1. free pair of neutral magnesium and strontium atoms, lowest state found, referenced to the free atoms: scalar-relativistic MP2 (remark: not checked against measurements; less sure, as one determinant describes the pair poorly) interaction energy ΔE$_{int}$ at 2 Å 6.134 eV
2. an isolated pair of neutral Be and Y atoms, lowest electronic state found, relative to the separate atoms: scalar-relativistic LDA (remark: not checked against measurements) interaction energy ΔE$_{int}$ at 1.4 Å 6.903 eV, interaction energy ΔE$_{int}$ at 1.5 Å 4.807 eV, interaction energy ΔE$_{int}$ at 1.6 Å 3.348 eV, interaction energy ΔE$_{int}$ at 1.8 Å 1.416 eV, interaction energy ΔE$_{int}$ at 2 Å 0.008 eV, interaction energy ΔE$_{int}$ at 2.2 Å -0.722 eV
3. free pair of neutral lithium and iodine atoms, lowest state found, referenced to the free atoms: scalar-relativistic MP2 (remark: not checked against measurements) interaction energy ΔE$_{int}$ at 0.4 Å 671.9 eV, interaction energy ΔE$_{int}$ at 0.45 Å 502.9 eV, interaction energy ΔE$_{int}$ at 0.5 Å 384.3 eV, interaction energy ΔE$_{int}$ at 0.6 Å 230.1 eV, interaction energy ΔE$_{int}$ at 0.7 Å 140.4 eV, interaction energy ΔE$_{int}$ at 0.8 Å 88.10 eV
4. free pair of neutral argon and titanium atoms, lowest state found, referenced to the free atoms: scalar-relativistic PBE0 (remark: not checked against measurements) interaction energy ΔE$_{int}$ at 0.2 Å 7682.0 eV, interaction energy ΔE$_{int}$ at 0.25 Å 4933.1 eV, interaction energy ΔE$_{int}$ at 0.3 Å 3252.5 eV, interaction energy ΔE$_{int}$ at 0.35 Å 2225.3 eV, interaction energy ΔE$_{int}$ at 0.4 Å 1580.3 eV, interaction energy ΔE$_{int}$ at 0.45 Å 1151.2 eV
5. free pair of neutral aluminum and arsenic atoms, lowest state found, referenced to the free atoms: scalar-relativistic r²SCAN (remark: not checked against measurements) interaction energy ΔE$_{int}$ at 0.2 Å 8193.4 eV, interaction energy ΔE$_{int}$ at 0.25 Å 5138.2 eV, interaction energy ΔE$_{int}$ at 0.3 Å 3358.9 eV, interaction energy ΔE$_{int}$ at 0.35 Å 2270.8 eV, interaction energy ΔE$_{int}$ at 0.4 Å 1590.6 eV, interaction energy ΔE$_{int}$ at 0.45 Å 1153.8 eV
6. free pair of neutral indium and osmium atoms, lowest state found, referenced to the free atoms: scalar-relativistic MP2 (remark: not checked against measurements) interaction energy ΔE$_{int}$ at 0.9 Å 454.4 eV, interaction energy ΔE$_{int}$ at 1 Å 286.0 eV
7. free pair of neutral boron and calcium atoms, lowest state found, referenced to the free atoms: scalar-relativistic Hartree-Fock (remark: not checked against measurements) interaction energy ΔE$_{int}$ at 0.8 Å 72.32 eV, interaction energy ΔE$_{int}$ at 0.9 Å 45.28 eV, interaction energy ΔE$_{int}$ at 1 Å 29.23 eV, interaction energy ΔE$_{int}$ at 1.1 Å 19.78 eV, interaction energy ΔE$_{int}$ at 1.2 Å 14.16 eV, interaction energy ΔE$_{int}$ at 1.3 Å 10.68 eV
8. free pair of neutral aluminum and silicon atoms, lowest state found, referenced to the free atoms: scalar-relativistic MP2 (remark: not checked against measurements) interaction energy ΔE$_{int}$ at 1.5 Å 7.299 eV, interaction energy ΔE$_{int}$ at 1.6 Å 4.185 eV, interaction energy ΔE$_{int}$ at 1.8 Å 0.460 eV, interaction energy ΔE$_{int}$ at 2 Å -1.436 eV, interaction energy ΔE$_{int}$ at 2.2 Å -2.306 eV
9. an isolated pair of neutral Ne and Cl atoms, lowest electronic state found, relative to the separate atoms: scalar-relativistic PBE0 (remark: not checked against measurements) interaction energy ΔE$_{int}$ at 0.4 Å 818.1 eV, interaction energy ΔE$_{int}$ at 0.45 Å 622.9 eV, interaction energy ΔE$_{int}$ at 0.5 Å 479.2 eV, interaction energy ΔE$_{int}$ at 0.6 Å 270.8 eV, interaction energy ΔE$_{int}$ at 0.7 Å 154.6 eV, interaction energy ΔE$_{int}$ at 0.8 Å 91.72 eV
10. free pair of neutral sodium and nickel atoms, lowest state found, referenced to the free atoms: scalar-relativistic MP2 (remark: not checked against measurements; less sure, as one determinant describes the pair poorly) interaction energy ΔE$_{int}$ at 1 Å 47.36 eV
11. an isolated pair of neutral V and Os atoms, lowest electronic state found, relative to the separate atoms: scalar-relativistic LDA (remark: not checked against measurements; lacks spin-orbit coupling, which matters here) interaction energy ΔE$_{int}$ at 1 Å 121.9 eV, interaction energy ΔE$_{int}$ at 1.1 Å 68.65 eV, interaction energy ΔE$_{int}$ at 1.2 Å 36.66 eV, interaction energy ΔE$_{int}$ at 1.3 Å 17.25 eV, interaction energy ΔE$_{int}$ at 1.4 Å 5.771 eV, interaction energy ΔE$_{int}$ at 1.5 Å -0.810 eV
12. free pair of neutral silicon and chlorine atoms, lowest state found, referenced to the free atoms: scalar-relativistic r²SCAN (remark: not checked against measurements) interaction energy ΔE$_{int}$ at 0.125 Å 11897.9 eV, interaction energy ΔE$_{int}$ at 0.15 Å 8694.5 eV, interaction energy ΔE$_{int}$ at 0.2 Å 5032.4 eV, interaction energy ΔE$_{int}$ at 0.25 Å 3163.3 eV, interaction energy ΔE$_{int}$ at 0.3 Å 2139.6 eV, interaction energy ΔE$_{int}$ at 0.35 Å 1545.0 eV